At the PBEsol+DMFT level, PrPtPdAl (space group P6_3mc, no. 186) shows a largest lasting moment of a d shell in the paramagnet of 0.020 μB, a largest instantaneous moment of a d shell of 0.726 μB and a mass enhancement of the quasiparticles of 1.003.
At the PBEsol+DMFT level, ordered Ba0.5Sr0.5FeO3 (space group P4/mmm, no. 123) (sheared by +6.75% between the [001] and [100] axes) shows a largest lasting moment of a d shell in the paramagnet of 3.759 μB and a largest instantaneous moment of a d shell of 3.920 μB.
At the PBEsol+DMFT level, Mn2SeTe (space group Pmmn) (+2% biaxial strain in the (001) plane) (remark: not the ground state) shows a largest lasting moment of a d shell in the paramagnet of 4.440 μB and a largest instantaneous moment of a d shell of 4.485 μB.
According to PBEsol+DMFT, NiZn3 (space group I4/mmm, no. 139) has a largest lasting moment of a d shell in the paramagnet of 0.037 μB, a largest instantaneous moment of a d shell of 0.872 μB and a mass enhancement of the quasiparticles of 1.112.
According to PBEsol+DMFT, ZrCr6Ge6 (space group P6/mmm, no. 191) has a largest lasting moment of a d shell in the paramagnet of 0.438 μB, a largest instantaneous moment of a d shell of 1.983 μB and a mass enhancement of the quasiparticles of 1.413.
According to PBEsol+DMFT, VCo2Pb (space group I4/mmm) (on the lattice of VCo2Ge) has a largest lasting moment of a d shell in the paramagnet of 0.452 μB, a largest instantaneous moment of a d shell of 1.857 μB and a mass enhancement of the quasiparticles of 1.647.
According to PBEsol+DMFT, TaVAu4Ni2 (space group C222, no. 21) has a largest lasting moment of a d shell in the paramagnet of 2.548 μB and a largest instantaneous moment of a d shell of 2.954 μB.
According to PBEsol+DMFT, InMgTiCl6 (space group P312, no. 149) has a largest lasting moment of a d shell in the paramagnet of 0.998 μB and a largest instantaneous moment of a d shell of 1.395 μB.
At the PBEsol+DMFT level, Mn3Al (space group P6_3/mmc, no. 194) (remark: not the ground state) shows a largest lasting moment of a d shell in the paramagnet of 1.418 μB, a largest instantaneous moment of a d shell of 2.384 μB and a mass enhancement of the quasiparticles of 3.206.
According to PBEsol+DMFT, VSn4S10 (space group P-3m1, no. 164) has a largest lasting moment of a d shell in the paramagnet of 1.195 μB, a largest instantaneous moment of a d shell of 1.990 μB and a mass enhancement of the quasiparticles of 2.131.
At the PBEsol+DMFT level, Sc5Co4Ga (space group P4/mmm) (+0.8% uniaxial strain along [100]) shows a largest lasting moment of a d shell in the paramagnet of 0.252 μB, a largest instantaneous moment of a d shell of 1.429 μB and a mass enhancement of the quasiparticles of 1.450.
At the PBEsol+DMFT level, NiSi2P3 (space group Imm2, no. 44) (uniaxial strain ε = -1.5% along [001]) shows a largest lasting moment of a d shell in the paramagnet of 0.097 μB, a largest instantaneous moment of a d shell of 0.983 μB and a mass enhancement of the quasiparticles of 1.257.
According to PBEsol+DMFT, FeCo4Ni8 (space group C2/m, no. 12) (pressure: 8 GPa) has a largest lasting moment of a d shell in the paramagnet of 2.069 μB and a largest instantaneous moment of a d shell of 2.487 μB.
At the PBEsol+DMFT level, LaV2B2 (space group I4/mmm, no. 139) shows a largest lasting moment of a d shell in the paramagnet of 0.251 μB, a largest instantaneous moment of a d shell of 1.812 μB and a mass enhancement of the quasiparticles of 1.202.
At the PBEsol+DMFT level, FePt6Cu (space group I4/mmm) shows a largest lasting moment of a d shell in the paramagnet of 2.869 μB and a largest instantaneous moment of a d shell of 3.035 μB.
At the PBEsol+DMFT level, Ni7Au2 (space group P-62m, no. 189) shows a largest lasting moment of a d shell in the paramagnet of 0.400 μB, a largest instantaneous moment of a d shell of 1.040 μB and a mass enhancement of the quasiparticles of 2.592.
According to PBEsol+DMFT, La4Ni8CuAgSb6 (space group I-42m, no. 121) has a largest lasting moment of a d shell in the paramagnet of 0.067 μB, a largest instantaneous moment of a d shell of 0.956 μB and a mass enhancement of the quasiparticles of 1.235.
At the PBEsol+DMFT level, CoNiCuAl2 (space group P3m1, no. 156) (pressure: 3 GPa) shows a largest lasting moment of a d shell in the paramagnet of 0.195 μB, a largest instantaneous moment of a d shell of 1.359 μB and a mass enhancement of the quasiparticles of 1.308.
At the PBEsol+DMFT level, BaMoV2O8 (space group P-3m1, no. 164) shows a largest lasting moment of a d shell in the paramagnet of 1.411 μB and a largest instantaneous moment of a d shell of 1.967 μB.
At the PBEsol+DMFT level, Fe3SnS2 (space group P63/mmc) shows a largest lasting moment of a d shell in the paramagnet of 2.675 μB and a largest instantaneous moment of a d shell of 2.847 μB.
At the PBEsol+DMFT level, ThCr2Si2-type BaPd2As2 (space group I4/mmm) (at 3 GPa) shows a largest lasting moment of a d shell in the paramagnet of 0.018 μB, a largest instantaneous moment of a d shell of 0.704 μB and a mass enhancement of the quasiparticles of 1.023.
According to PBEsol+DMFT, FeAlSe3 (space group Cmc2_1, no. 36) has a largest lasting moment of a d shell in the paramagnet of 0.643 μB, a largest instantaneous moment of a d shell of 1.791 μB and a mass enhancement of the quasiparticles of 1.612.
At the PBEsol+DMFT level, ZrHfCrC (space group P-6m2) (on the lattice of ZrWCrC) shows a largest lasting moment of a d shell in the paramagnet of 0.388 μB, a largest instantaneous moment of a d shell of 1.933 μB and a mass enhancement of the quasiparticles of 1.199.
According to PBEsol+DMFT, Ba3FeTa2O9 (space group P-3m1) (+3% biaxial strain in the (0001) plane) has a largest lasting moment of a d shell in the paramagnet of 3.860 μB and a largest instantaneous moment of a d shell of 3.882 μB.
According to PBEsol+DMFT, Mn2AuCuN (space group P4/mmm) has a largest lasting moment of a d shell in the paramagnet of 3.300 μB and a largest instantaneous moment of a d shell of 3.506 μB.
At the PBEsol+DMFT level, Ir5CoAl4 (space group P4/mmm, no. 123) ((001)-plane biaxial strain: +1%, cell clamped out of plane) shows a largest lasting moment of a d shell in the paramagnet of 1.852 μB and a largest instantaneous moment of a d shell of 2.021 μB.
At the PBEsol+DMFT level, CrGaF6 (space group P-3, no. 147) shows a largest lasting moment of a d shell in the paramagnet of 2.944 μB and a largest instantaneous moment of a d shell of 3.024 μB.
At the PBEsol+DMFT level, NbS (space group P-6m2, no. 187) ((0001) in-plane biaxial strain of +2.25%) shows a largest lasting moment of a d shell in the paramagnet of 0.133 μB, a largest instantaneous moment of a d shell of 1.724 μB and a mass enhancement of the quasiparticles of 1.124.
At the PBEsol+DMFT level, Mn2CAs2O2 (space group C2/m, no. 12) shows a largest lasting moment of a d shell in the paramagnet of 4.779 μB and a largest instantaneous moment of a d shell of 4.802 μB.
At the PBEsol+DMFT level, Ti2ZnN (space group R-3m, no. 166) shows a largest lasting moment of a d shell in the paramagnet of 0.134 μB, a largest instantaneous moment of a d shell of 1.577 μB and a mass enhancement of the quasiparticles of 1.188.
According to PBEsol+DMFT, NbSn (space group I4/mmm, no. 139) (uniaxial strain ε = -0.8% along [001]) has a largest lasting moment of a d shell in the paramagnet of 0.131 μB, a largest instantaneous moment of a d shell of 1.730 μB and a mass enhancement of the quasiparticles of 1.124.
According to PBEsol+DMFT, AgMnTiS4 (space group Imma, no. 74) ((001)-plane biaxial strain: +3%, cell clamped out of plane) has a largest lasting moment of a d shell in the paramagnet of 3.963 μB and a largest instantaneous moment of a d shell of 4.080 μB.